Calculated properties

crystal	symmetry	system	method	remark	result
TiZr₂Se₆	P3̄m1	neutral Se vacancy (site 3 of 3), 36-atom cell, μi = μi(pure element)	optB88-vdW	doubtful: it includes the strain energy of another functional's geometry	energy of formation 3.39 eV
HfK₂PoO₆	Fm3̄m	neutral K vacancy, cell size N_atoms = 30	AM05	-	calculated largest energy gap near the Fermi level 2.526 eV; calculated gap between the highest occupied and lowest unoccupied levels 0.000 eV
Hf₈C₃N₄	C2/m	Ge dopant on a C site (site 1 of 2), 1 of 6 replaced	rev-vdW-DF2	-	electronic density of states near the Fermi level (within about 0.4 eV) 0.260 states/eV per atom
BiSbTe₃	Pmn2₁	nanosheet, 1 ML	r²SCAN+D3(BJ)	-	electron affinity 4.09 eV
CuAu₃Ba₂	Fmmm	neutral H at an interstitial site, cell size N_atoms = 36	r2SCAN	-	electronic density of states near the Fermi level (within about 0.4 eV) 0.360 states/eV per atom
Ti6Ga2O	Fm-3m	(111) surface, 13.9 Å film	r2SCAN	-	WF 4.29 eV
FeNiSe4	P21/c	(001) surface, 11.5 Å film	BEEF-vdW	doubtful	WF 4.97 eV
Zn₂Eu	Imma	-	PBEsol	-	magnetization M 2.37 μ_B/atom
phosphorus pentasulfide (P₂S₅)	C2/c	-	r²SCAN0	-	calculated largest energy gap near the Fermi level 3.408 eV; calculated gap between the highest occupied and lowest unoccupied levels 3.408 eV
BaZrIr	P4/nmm	-	PBEsol	-	electronic density of states near the Fermi level (within about 0.4 eV) 0.914 states/eV per atom
ScK₂SbTe₄	P2/m	-	PET-OMAD-S+D3(BJ) (machine-learned potential)	-	G_VRH 20.62 GPa; Young's modulus E in the Hill approximation 51.65 GPa; Poisson's ratio (Hill) 0.252; longitudinal sound speed in the polycrystalline material 3.520 km s⁻¹; S-wave velocity of the polycrystalline material 2.026 km s⁻¹; θD^el 212.8 K
NiSr₃	P6₃22	-	SevenNet-l3i5 (machine-learned potential)	-	bulk elastic modulus 17 GPa
Ga3P2As	P63mc	Cd substituting for Ga (next to 1 As and 3 P), 1 in 24	PBEsol+D3	doubtful: it includes the strain energy of another functional's geometry	substitution energy 1.12 eV
Ga₂InTe₄	I4̄2m	-	vdW-DF3-opt1	doubtful: it includes the strain energy of another functional's geometry	E_f -0.20 eV atom⁻¹
Cd₃Pb₄TeS₂Se₄	Cm	-	M08-SO	doubtful: the cells may differ in a second way, such as a distortion that only some of them made, so their differences needn't come from the stated change	calculated energy gap 3.07 eV
MoBa₂S₄	I4/mmm	-	r2SCAN	-	lattice parameter a 4.674 Å; c lattice constant 16.09 Å; theoretical density 4.712 g/cm^3; average nearest-neighbor distance 2.630 Å; mean S NN distance 2.466 Å
Nb4SnC2P	P-6m2	(11-20) surface, 4.9 Å film	HSE06	-	calculated energy gap 0.00 eV
HfMg₂O₄	Fd3̄m	N dopant on an O site, x_N = 12.5%	r2SCAN	-	lattice parameter a 8.634 Å; ⟨dNN⟩ (dopant site, 4-fold coordination) 2.133 Å; atomic volume change ΔΩ/Ω0 1.781 %
(100)-oriented SnPtS surface	Pca2₁	9.2 Å thin film	HSE12	doubtful: the k-points may have missed a band edge, or a crossing of bands	calculated energy gap 0.71 eV
SbNO	Cc	-	MACE-MPA-0 (machine-learned potential)	-	G_VRH 10.84 GPa; Young's modulus E in the Hill approximation 29.02 GPa; Poisson's ratio (Hill) 0.339; longitudinal sound speed in the polycrystalline material 3.487 km s⁻¹; S-wave velocity of the polycrystalline material 1.722 km s⁻¹; θD^el 202.4 K
Nb₁₃Ti₃	Amm2	Hf dopant on a Ti site (next to 12 Nb and 2 Ti), 1 of 6 replaced	MACE-MPA-0 (machine-learned potential)	-	substitution energy 0.09 eV
LuCuPbSe3	Cmcm	Zr substituting for Lu, 1 in 6	HSE06	doubtful: the moment doesn't fit the electron count, so bands are partly filled on this k-mesh	calculated largest energy gap near the Fermi level 1.242 eV; calculated gap between the highest occupied and lowest unoccupied levels 0.000 eV; net spin magnetisation per cell 0.750 μ_B; largest local spin magnetic moment μ_spin 0.278 μ_B
(112̄0)-oriented ZnCdBa₂O₂S₂ surface	P3m1	10.2 Å thin film	r²SCAN+rVV10	-	specific surface energy 0.65 J m⁻²
In₂Sc₃YN₆	C2	Hg dopant on an In site (site 1 of 2), x_Hg = 16.7%	HISS	doubtful: differences from other cells or methods may come from unequal k-meshes, smearings or other settings	calculated largest energy gap near the Fermi level 1.786 eV; calculated gap between the highest occupied and lowest unoccupied levels 0.000 eV; net spin magnetisation per cell 1 μ_B; largest local spin magnetic moment μ_spin 0.176 μ_B
Zr₂Hf₃S₂Se₈	Cm	nanosheet, 1 ML	r²SCAN+rVV10	-	E_f -1.55 eV atom⁻¹
PbCd3Se4	I-42m	-	HSE06	-	volume per atom 31.6 Å³ per atom
YRhAuAg	Pmmm	Cd substituting for Ag, 1 in 8	r2SCAN	-	substitution energy 0.24 eV
RuPdAs	F-43m	neutral Pd vacancy, 48-atom cell	r2SCAN	-	mean outward displacement of first-shell atoms from the defect site -0.208 Å; maximum host-atom displacement 0.208 Å
(112̄0)-oriented ordered MgSe₀.₂₅Te₀.₇₅ surface	R3m	11.2 Å thin film	HSEsol	-	valence band maximum below the vacuum level 6.34 eV
Hf3Zn3N	Fd-3m	Y substituting for Hf, 1 in 12	HISS	doubtful: the average over energy may be far from the value at the Fermi level itself, and can even change the other way	electronic density of states near the Fermi level (within about 0.4 eV) 0.455 states/eV per atom
LiSr4B3N6	Im-3m	neutral B vacancy, 28-atom cell, from the pure elements	HSE06	doubtful: it includes the strain energy of another functional's geometry	energy of formation 5.03 eV
Ag₅Se₄	I4/m	-	optPBE-vdW	-	electronic density of states near the Fermi level (within about 0.4 eV) 0.476 states/eV per atom